| Compound | Symmetry | Theory | Result |
|---|---|---|---|
| Nb₂SiC | P6₃/mmc, no. 194 | DFT (r2SCAN) | calculated density 6.74 g cm⁻³; cohesion energy 6.90 eV atom⁻¹; D(E_F) 0.301 per eV per atom |
| Ru2MnSn | Fm-3m | DFT (r2SCAN) | B_0 204 GPa |
| BaLa5ZnS5 | P4/nmm | DFT (r2SCAN) | G 37 GPa; modulus of elasticity in tension 93 GPa |
| K₆TeS₂ (101) | Immm, no. 71 | DD-RSH-CAM, as a correction to r²SCAN | ionisation potential of the most stable crystal face calculated with DD-RSH-CAM 4.49 eV; depth of the DD-RSH-CAM conduction band minimum below the vacuum level 0.24 eV |